DFT results

Compound & Space group & Case & Functional & Remark & Total spin magnetic moment of the cell [Bohr magnetons] & Maximum spin magnetic moment on a single atom [Bohr magnetons] \\
\hline
tetragonal tungstia & P4/nmm, tetragonal & neutral missing tungsten atom, cell size N_atoms = 32 & DFT-r2SCAN & - & 4 & 2.104 \\
ordered Ga0.5Al0.5N & P3m1, trigonal & substitutional silicon impurity at the nitrogen site (site 1 of 6), 5.56% Si doping & DFT-PBE & doubtful & 0.002 & 0.001 \\
ordered Sn0.1Si0.9 & R3m, rhombohedral & substitutional aluminum impurity at the tin site, 1-in-4 replacement & DFT-r2SCAN & doubtful: the moment doesn't fit the electron count, so bands are partly filled on this k-mesh & 0.556 & 0.042 \\
cubic antiperovskite Na3OCl & - & substitutional phosphorus impurity at the oxygen site, 12.5% P doping & DFT-PBE & - & 1 & 0.630 \\